{"compound": "(101)-oriented alpha-cristobalite SiO2 with a silanol number of 4.9 OH/nm2 (all single silanols)", "system": "reaction Zn-O-H* + SiH(NMe2)3 → Zn-O-SiH(NMe2)2* + HNMe2 (next cycle's ligand exchange; following O-H* + ZnMe2 → O-ZnMe* + CH4 and then O-ZnMe* + H2O → O-Zn(OH)* + CH4; the grafted Zn is bonded to one O and one OH of the surface), cell area 1.63 nm²", "method": "HSE06-D3(BJ)//r2SCAN+rVV10 with a ωB97M-V cluster correction", "remark": "not checked against measurements; includes a rearrangement of the surface; other bonds change too; the reference surface relaxed to a lower form", "reactant E_ad (negative for exothermic adsorption) [eV]": -1.00}
{"compound": "polar orthorhombic HfO2", "space_group": "Pca21", "system": "W-for-Hf substitution, charge -1, spin 3/2, about C1 symmetry, nucleus: O with 3 Hf at 2.10 to 2.23 Å and 1 W at 2.23 Å, 2.23 Å from the atom with the most spin", "method": "HSE06", "remark": "the electron may be partly the host's own", "p-projected spin magnetization within the atom's PAW sphere [electrons]": 0.017}